Relaxed structures from a DFT study of Ti on Ge's site at the 30° Shockley partial in Ge (Fd-3m)

They can include metastable forms and reference structures, such as a clean host or a free molecule. Learned potentials proposed many of the starting structures, and made any amorphous part.

The defect in the dipole's cell (Ge575Ti), relaxed in r2SCAN:
576
Lattice="21.4749 -19.7064 0.976 20.3655 19.7064 -0.8394 0 0 16.0607" pbc="T T T"
Ge 12.513 9.431 -0.335
Ge 28.79 10.202 -0.251
Ge 17.22 6.148 -0.16
Ge 26.497 6.959 -0.182
Ge 26.474 9.405 -0.195
Ge 14.85 10.249 -0.212
Ge 14.876 12.723 -0.187
Ge 21.927 2.859 -0.052
Ge 17.272 3.689 -0.091
Ge 24.226 3.686 -0.08
Ge 24.189 6.139 -0.13
Ge 19.543 6.96 -0.13
Ge 19.524 9.419 -0.146
Ge 21.845 10.233 -0.142
Ge 21.853 12.691 -0.113
Ge 17.219 13.523 -0.122
Ge 24.17 13.508 -0.14
Ge 24.206 15.965 -0.074
Ge 17.279 15.984 -0.044
Ge 19.622 16.81 -0.022
Ge 19.738 -0.417 0.088
Ge 15.194 0.402 0.074
Ge 22.036 0.404 0.066
Ge 12.931 -0.437 0.154
Ge 12.967 -2.91 0.287
Ge 26.888 -2.855 0.27
Ge 29.328 -6.938 0.427
Ge 10.748 -6.319 0.462
Ge 31.661 -6.073 0.531
Ge 10.74 -3.911 0.46
Ge 31.653 -3.571 0.47
Ge 8.419 -7.063 0.599
Ge 6.144 -2.905 0.705
Ge 34.01 -2.771 0.881
Ge 6.205 -0.417 0.879
Ge 3.951 0.425 0.976
Ge 41.298 -0.424 1.11
Ge 39.015 0.425 1.169
Ge 4.24 2.884 1.201
Ge 6.608 3.686 1.281
Ge 34.235 -0.295 1.354
Ge 34.711 3.788 1.391
Ge 6.653 6.156 1.368
Ge 32.383 3.251 1.532
Ge 34.616 6.22 1.528
Ge 9 6.946 1.58
Ge 11.346 10.282 1.642
Ge 13.71 6.14 1.748
Ge 29.966 9.35 1.723
Ge 9.6 -0.663 1.795
Ge 11.434 2.808 1.754
Ge 13.752 3.672 1.834
Ge 27.683 6.159 1.808
Ge 30.027 6.883 1.758
Ge 16.037 6.965 1.83
Ge 16.026 9.431 1.808
Ge 25.316 10.218 1.824
Ge 25.315 12.668 1.847
Ge 18.45 2.861 1.941
Ge 25.396 2.861 1.922
Ge 20.762 3.68 1.947
Ge 27.682 3.711 1.855
Ge 20.71 6.137 1.886
Ge 23.024 6.952 1.877
Ge 23.002 9.406 1.861
Ge 18.357 10.241 1.857
Ge 18.374 12.703 1.888
Ge 20.702 13.518 1.904
Ge 25.541 0.409 2.021
Ge 20.754 15.977 1.978
Ge 23.077 16.804 1.957
Ge 16.28 -0.425 2.135
Ge 23.243 -0.419 2.063
Ge 30.086 -0.34 2.053
Ge 11.747 0.378 2.133
Ge 18.578 0.406 2.094
Ge 18.777 -16.809 2.185
Ge 21.1 -15.982 2.168
Ge 21.148 -13.523 2.242
Ge 21.063 -3.69 2.21
Ge 16.415 -2.883 2.225
Ge 23.375 -2.872 2.216
Ge 16.551 -12.675 2.292
Ge 23.474 -12.705 2.261
Ge 16.533 -10.232 2.326
Ge 23.487 -10.242 2.294
Ge 18.843 -9.416 2.289
Ge 25.816 -9.425 2.344
Ge 18.813 -6.964 2.278
Ge 25.802 -6.959 2.324
Ge 14.168 -6.182 2.346
Ge 21.125 -6.145 2.268
Ge 14.124 -3.725 2.292
Ge 28.087 -3.659 2.324
Ge 28.13 -6.13 2.406
Ge 9.582 -3.021 2.433
Ge 30.406 -2.78 2.408
Ge 32.206 0.793 2.37
Ge 30.494 -10.272 2.511
Ge 11.894 -9.492 2.458
Ge 11.88 -7.049 2.481
Ge 32.839 -6.934 2.574
Ge 7.26 -6.237 2.615
Ge 7.28 -3.795 2.656
Ge 35.183 -6.13 2.779
Ge 7.58 0.369 2.803
Ge 35.22 -3.65 2.866
Ge 37.602 -2.884 2.945
Ge 2.834 -0.429 2.977
Ge 0.551 0.418 3.037
Ge 37.89 -0.427 3.168
Ge 35.637 0.433 3.266
Ge 7.805 2.82 3.27
Ge 35.705 2.908 3.426
Ge 33.363 6.902 3.549
Ge 10.178 6.083 3.624
Ti 31.196 3.11 3.655
Ge 10.174 3.584 3.686
Ge 31.148 5.77 3.676
Ge 12.511 6.945 3.727
Ge 12.514 9.432 3.679
Ge 28.801 10.198 3.732
Ge 26.51 6.952 3.828
Ge 26.482 9.402 3.817
Ge 14.848 10.256 3.8
Ge 14.867 12.733 3.825
Ge 14.945 2.852 3.886
Ge 28.736 2.962 3.933
Ge 17.265 3.681 3.926
Ge 24.244 3.682 3.938
Ge 17.214 6.142 3.855
Ge 24.199 6.137 3.881
Ge 19.538 6.957 3.884
Ge 19.523 9.417 3.866
Ge 21.845 10.233 3.871
Ge 21.86 12.692 3.898
Ge 17.212 13.526 3.897
Ge 24.18 13.509 3.87
Ge 24.227 15.968 3.933
Ge 28.854 0.465 4.017
Ge 21.941 2.859 3.963
Ge 17.265 15.987 3.978
Ge 19.605 16.81 3.999
Ge 19.784 -0.419 4.091
Ge 26.612 -0.422 4.087
Ge 15.069 0.398 4.123
Ge 22.082 0.403 4.069
Ge 22.23 -16.816 4.167
Ge 17.647 -15.968 4.22
Ge 24.569 -15.987 4.193
Ge 17.584 -3.709 4.233
Ge 24.552 -3.698 4.249
Ge 19.886 -2.877 4.206
Ge 12.763 -0.463 4.231
Ge 17.682 -13.513 4.286
Ge 24.627 -13.524 4.273
Ge 19.997 -12.699 4.261
Ge 26.965 -12.712 4.341
Ge 19.998 -10.241 4.294
Ge 15.344 -9.466 4.345
Ge 22.317 -9.426 4.299
Ge 15.331 -7.006 4.339
Ge 22.291 -6.968 4.286
Ge 17.638 -6.167 4.286
Ge 24.612 -6.154 4.316
Ge 12.968 -2.913 4.308
Ge 26.865 -2.864 4.293
Ge 13.044 -10.35 4.422
Ge 26.989 -10.24 4.366
Ge 29.333 -6.937 4.441
Ge 29.327 -9.423 4.489
Ge 10.7 -6.192 4.482
Ge 31.67 -6.079 4.541
Ge 10.683 -3.727 4.49
Ge 31.676 -3.581 4.478
Ge 8.412 -7.054 4.6
Ge 6.188 -2.936 4.707
Ge 6.403 -0.467 4.824
Ge 34.051 -2.807 4.877
Ge 4.103 0.404 4.939
Ge 32.27 0.767 4.986
Ge 34.41 -0.354 5.235
Ge 41.227 -0.424 5.167
Ge 38.942 0.423 5.24
Ge 4.263 2.875 5.203
Ge 6.622 3.678 5.275
Ge 6.662 6.15 5.372
Ge 34.649 3.799 5.491
Ge 34.601 6.232 5.533
Ge 9.005 6.943 5.59
Ge 30.012 6.879 5.634
Ge 29.959 9.345 5.704
Ge 11.346 10.281 5.657
Ge 11.404 2.79 5.783
Ge 32.327 3.171 5.799
Ge 13.7 6.128 5.767
Ge 27.672 6.16 5.84
Ge 16.03 6.958 5.844
Ge 16.023 9.426 5.818
Ge 25.314 10.215 5.833
Ge 30.237 -0.327 5.931
Ge 13.735 3.654 5.853
Ge 27.615 3.716 5.938
Ge 20.711 6.138 5.898
Ge 23.025 6.951 5.886
Ge 23.001 9.405 5.874
Ge 18.356 10.235 5.869
Ge 18.378 12.697 5.897
Ge 25.309 12.664 5.864
Ge 20.706 13.516 5.913
Ge 18.455 2.863 5.953
Ge 25.35 2.858 5.984
Ge 20.765 3.681 5.959
Ge 20.762 15.975 5.983
Ge 23.088 16.805 5.961
Ge 16.318 -0.427 6.1
Ge 23.207 -0.424 6.116
Ge 18.606 0.407 6.076
Ge 25.493 0.407 6.093
Ge 18.766 -16.811 6.21
Ge 21.091 -15.981 6.189
Ge 21.057 -3.695 6.229
Ge 16.419 -2.885 6.231
Ge 23.366 -2.877 6.235
Ge 21.142 -13.522 6.263
Ge 16.544 -12.679 6.311
Ge 23.468 -12.7 6.281
Ge 16.529 -10.234 6.343
Ge 23.486 -10.237 6.311
Ge 18.839 -9.418 6.306
Ge 18.808 -6.967 6.298
Ge 25.808 -6.954 6.339
Ge 14.171 -6.187 6.35
Ge 21.12 -6.15 6.286
Ge 14.13 -3.729 6.31
Ge 28.102 -3.647 6.336
Ge 11.572 0.352 6.255
Ge 11.89 -9.504 6.427
Ge 25.817 -9.421 6.362
Ge 11.883 -7.061 6.434
Ge 28.14 -6.122 6.418
Ge 30.436 -2.771 6.403
Ge 30.495 -10.274 6.525
Ge 32.835 -6.936 6.592
Ge 7.252 -6.242 6.627
Ge 9.549 -3.01 6.579
Ge 7.257 -3.803 6.701
Ge 35.178 -6.136 6.802
Ge 35.218 -3.66 6.895
Ge 2.901 -0.427 6.932
Ge 7.394 0.408 6.925
Ge 37.586 -2.879 6.972
Ge 0.616 0.418 7.003
Ge 37.738 -0.41 7.23
Ge 9.529 -0.657 7.254
Ge 7.77 2.843 7.302
Ge 35.435 0.46 7.35
Ge 35.695 2.914 7.483
Ge 10.169 6.087 7.643
Ge 33.43 7.004 7.574
Ge 10.156 3.591 7.707
Ge 31.119 6.192 7.704
Ge 12.505 6.944 7.743
Ge 12.513 9.43 7.693
Ge 28.788 10.202 7.717
Ge 31.125 3.745 7.825
Ge 26.492 6.961 7.844
Ge 26.473 9.407 7.833
Ge 14.851 10.248 7.813
Ge 14.877 12.72 7.834
Ge 14.96 2.853 7.897
Ge 28.846 2.899 7.898
Ge 17.272 3.69 7.939
Ge 24.184 6.139 7.899
Ge 17.219 6.15 7.869
Ge 19.542 6.961 7.899
Ge 19.523 9.419 7.882
Ge 21.845 10.233 7.885
Ge 21.852 12.691 7.915
Ge 17.22 13.522 7.905
Ge 24.17 13.508 7.885
Ge 29.053 0.455 7.968
Ge 21.912 2.858 7.993
Ge 24.205 3.686 7.977
Ge 17.282 15.982 7.983
Ge 24.206 15.965 7.952
Ge 19.623 16.809 8.007
Ge 19.735 -0.419 8.121
Ge 26.749 -0.407 8.07
Ge 15.195 0.402 8.104
Ge 22.031 0.403 8.101
Ge 22.246 -16.817 8.173
Ge 17.647 -15.978 8.249
Ge 24.583 -15.99 8.195
Ge 19.881 -2.874 8.224
Ge 12.932 -0.437 8.182
Ge 17.671 -13.521 8.307
Ge 24.634 -13.527 8.28
Ge 19.989 -12.701 8.28
Ge 26.973 -12.721 8.35
Ge 19.997 -10.243 8.309
Ge 22.317 -9.424 8.315
Ge 22.297 -6.965 8.3
Ge 17.636 -6.153 8.304
Ge 24.62 -6.147 8.329
Ge 17.58 -3.697 8.251
Ge 24.562 -3.688 8.261
Ge 12.967 -2.911 8.314
Ge 26.883 -2.859 8.303
Ge 13.049 -10.256 8.44
Ge 26.991 -10.248 8.379
Ge 15.359 -9.434 8.362
Ge 15.331 -6.984 8.357
Ge 29.326 -9.428 8.503
Ge 29.328 -6.942 8.457
Ge 10.748 -6.321 8.48
Ge 10.74 -3.912 8.484
Ge 31.665 -3.58 8.498
Ge 8.418 -7.063 8.597
Ge 31.662 -6.079 8.558
Ge 6.144 -2.905 8.728
Ge 34.039 -2.824 8.909
Ge 6.206 -0.418 8.906
Ge 3.951 0.424 9.004
Ge 41.296 -0.425 9.136
Ge 39.012 0.42 9.195
Ge 4.245 2.883 9.227
Ge 6.611 3.685 9.309
Ge 34.263 -0.378 9.374
Ge 6.654 6.154 9.398
Ge 34.572 3.777 9.515
Ge 34.588 6.213 9.562
Ge 9 6.943 9.61
Ge 29.949 7.028 9.71
Ge 29.938 9.458 9.727
Ge 11.347 10.277 9.672
Ge 9.6 -0.664 9.821
Ge 11.434 2.808 9.783
Ge 32.275 2.995 9.799
Ge 13.71 6.141 9.778
Ge 27.661 6.162 9.843
Ge 16.025 9.434 9.838
Ge 25.314 10.224 9.85
Ge 13.751 3.673 9.863
Ge 27.694 3.708 9.912
Ge 20.707 6.14 9.918
Ge 16.036 6.968 9.86
Ge 23.022 6.956 9.906
Ge 23.001 9.41 9.891
Ge 18.357 10.241 9.887
Ge 18.374 12.702 9.917
Ge 25.314 12.673 9.874
Ge 20.702 13.517 9.934
Ge 18.443 2.864 9.976
Ge 25.403 2.87 9.971
Ge 20.751 3.683 9.986
Ge 20.755 15.976 10.007
Ge 23.08 16.802 9.986
Ge 23.244 -0.416 10.097
Ge 30.082 -0.388 10.056
Ge 18.578 0.409 10.126
Ge 25.542 0.415 10.059
Ge 18.791 -16.816 10.222
Ge 21.109 -15.985 10.2
Ge 21.064 -3.69 10.241
Ge 23.375 -2.87 10.247
Ge 16.281 -0.421 10.166
Ge 11.746 0.378 10.161
Ge 21.149 -13.526 10.274
Ge 16.532 -12.686 10.33
Ge 23.474 -12.707 10.292
Ge 23.485 -10.245 10.325
Ge 18.838 -9.419 10.32
Ge 18.812 -6.965 10.308
Ge 21.124 -6.146 10.298
Ge 14.126 -3.715 10.321
Ge 16.417 -2.878 10.256
Ge 16.527 -10.237 10.358
Ge 25.813 -9.43 10.374
Ge 25.798 -6.966 10.354
Ge 14.171 -6.169 10.374
Ge 28.126 -6.142 10.437
Ge 28.081 -3.676 10.354
Ge 30.4 -2.814 10.432
Ge 32.239 0.632 10.39
Ge 30.495 -10.275 10.541
Ge 11.896 -9.464 10.48
Ge 11.881 -7.027 10.506
Ge 9.583 -3.023 10.459
Ge 32.841 -6.941 10.602
Ge 7.261 -6.239 10.627
Ge 7.28 -3.797 10.677
Ge 35.191 -6.156 10.812
Ge 7.58 0.366 10.832
Ge 35.239 -3.691 10.897
Ge 37.61 -2.892 10.976
Ge 2.836 -0.431 11.005
Ge 0.553 0.415 11.064
Ge 37.898 -0.434 11.198
Ge 35.644 0.408 11.292
Ge 7.805 2.817 11.301
Ge 35.718 2.892 11.457
Ge 33.433 7.016 11.589
Ge 10.174 3.582 11.717
Ge 31.096 3.899 11.722
Ge 10.177 6.082 11.655
Ge 31.094 6.302 11.719
Ge 12.514 9.431 11.712
Ge 12.51 6.944 11.758
Ge 26.475 9.42 11.849
Ge 28.783 10.244 11.764
Ge 14.849 10.253 11.836
Ge 14.941 2.855 11.917
Ge 28.868 2.899 11.909
Ge 17.213 6.146 11.887
Ge 24.193 6.143 11.913
Ge 19.537 6.96 11.916
Ge 26.5 6.97 11.859
Ge 19.523 9.419 11.898
Ge 21.845 10.235 11.902
Ge 14.869 12.728 11.866
Ge 21.861 12.693 11.929
Ge 17.213 13.523 11.929
Ge 24.182 13.51 11.901
Ge 28.903 0.428 12.039
Ge 21.941 2.864 11.998
Ge 17.259 3.684 11.959
Ge 24.243 3.688 11.975
Ge 17.268 15.983 12.011
Ge 24.228 15.968 11.964
Ge 19.609 16.807 12.031
Ge 19.789 -0.412 12.123
Ge 26.637 -0.409 12.117
Ge 22.087 0.41 12.102
Ge 22.248 -16.82 12.192
Ge 17.655 -15.974 12.245
Ge 24.581 -15.989 12.22
Ge 19.893 -2.868 12.237
Ge 15.068 0.401 12.153
Ge 17.682 -13.519 12.315
Ge 24.63 -13.526 12.302
Ge 19.997 -12.699 12.29
Ge 19.998 -10.241 12.323
Ge 22.317 -9.424 12.329
Ge 22.293 -6.966 12.316
Ge 24.614 -6.151 12.345
Ge 17.65 -6.149 12.317
Ge 17.591 -3.696 12.263
Ge 24.557 -3.693 12.278
Ge 12.969 -2.907 12.338
Ge 26.871 -2.858 12.319
Ge 12.762 -0.459 12.262
Ge 26.967 -12.714 12.37
Ge 26.99 -10.243 12.396
Ge 15.369 -9.423 12.376
Ge 15.345 -6.973 12.369
Ge 13.068 -10.261 12.457
Ge 29.328 -9.427 12.519
Ge 29.334 -6.943 12.471
Ge 10.7 -6.18 12.513
Ge 10.683 -3.718 12.52
Ge 31.684 -3.591 12.507
Ge 8.404 -7.021 12.631
Ge 31.672 -6.085 12.57
Ge 6.193 -2.946 12.738
Ge 34.077 -2.847 12.902
Ge 6.405 -0.473 12.854
Ge 32.313 0.627 12.948
Ge 4.105 0.4 12.97
Ge 41.234 -0.427 13.199
Ge 4.266 2.871 13.235
Ge 34.456 -0.416 13.275
Ge 38.95 0.417 13.269
Ge 6.624 3.676 13.307
Ge 6.663 6.149 13.403
Ge 34.604 3.789 13.475
Ge 32.314 2.984 13.575
Ge 34.6 6.222 13.567
Ge 9.006 6.943 13.621
Ge 11.346 10.282 13.69
Ge 11.402 2.79 13.816
Ge 13.698 6.128 13.799
Ge 29.949 7.032 13.759
Ge 29.941 9.461 13.765
Ge 13.732 3.654 13.886
Ge 27.703 3.71 13.914
Ge 20.711 6.14 13.93
Ge 27.661 6.163 13.862
Ge 16.029 6.958 13.878
Ge 23.025 6.955 13.92
Ge 16.024 9.426 13.854
Ge 23.001 9.408 13.907
Ge 18.357 10.236 13.902
Ge 25.314 10.221 13.87
Ge 18.379 12.697 13.931
Ge 25.309 12.669 13.899
Ge 20.707 13.516 13.946
Ge 30.265 -0.358 13.965
Ge 18.452 2.865 13.983
Ge 25.409 2.872 13.99
Ge 20.761 3.684 13.989
Ge 20.763 15.975 14.016
Ge 23.09 16.805 13.994
Ge 16.319 -0.422 14.13
Ge 23.223 -0.415 14.145
Ge 18.607 0.41 14.106
Ge 25.513 0.417 14.121
Ge 18.798 -16.817 14.219
Ge 21.113 -15.982 14.209
Ge 21.148 -13.522 14.289
Ge 16.542 -12.68 14.336
Ge 23.472 -12.7 14.309
Ge 23.487 -10.238 14.34
Ge 18.842 -9.416 14.336
Ge 18.812 -6.963 14.328
Ge 21.124 -6.145 14.317
Ge 14.132 -3.718 14.342
Ge 21.063 -3.689 14.259
Ge 16.422 -2.878 14.262
Ge 23.373 -2.869 14.265
Ge 11.571 0.351 14.287
Ge 16.531 -10.232 14.372
Ge 25.817 -9.422 14.391
Ge 25.806 -6.956 14.368
Ge 14.178 -6.171 14.382
Ge 28.138 -6.128 14.446
Ge 28.098 -3.656 14.362
Ge 30.43 -2.793 14.429
Ge 11.899 -9.469 14.472
Ge 11.887 -7.033 14.471
Ge 30.496 -10.275 14.556
Ge 32.835 -6.935 14.626
Ge 9.55 -3.011 14.614
Ge 7.254 -6.246 14.677
Ge 7.258 -3.805 14.741
Ge 35.177 -6.135 14.846
Ge 35.215 -3.657 14.943
Ge 37.587 -2.881 15.004
Ge 2.903 -0.427 14.964
Ge 0.618 0.417 15.036
Ge 7.394 0.405 14.957
Ge 9.529 -0.658 15.289
Ge 37.753 -0.415 15.268
Ge 7.768 2.841 15.335
Ge 35.455 0.462 15.37
Ge 35.747 2.913 15.417
Ge 31.157 3.726 15.597
Ge 33.438 7.003 15.602
Ge 10.154 3.591 15.74
Ge 10.168 6.087 15.675
Ge 31.131 6.18 15.71
Ge 12.504 6.945 15.775
Ge 14.959 2.852 15.929
Ge 28.88 2.903 15.914
Ge 29.078 0.46 15.992
Ge 26.768 -0.404 16.098
Ge 22.246 -16.817 16.205
Ge 17.682 -15.974 16.239
Ge 24.584 -15.99 16.227
Ge 17.682 -13.517 16.327
Ge 24.634 -13.527 16.31
Ge 19.997 -12.697 16.305
Ge 20.001 -10.239 16.338
Ge 22.32 -9.421 16.345
Ge 22.3 -6.961 16.33
Ge 17.638 -6.151 16.334
Ge 17.582 -3.696 16.28
Ge 24.566 -3.684 16.291
Ge 19.883 -2.872 16.253
Ge 26.973 -12.72 16.38
Ge 26.991 -10.247 16.409
Ge 15.362 -9.432 16.391
Ge 15.333 -6.982 16.387
Ge 24.623 -6.144 16.359
Ge 13.053 -10.257 16.475
Ge 29.327 -9.425 16.534
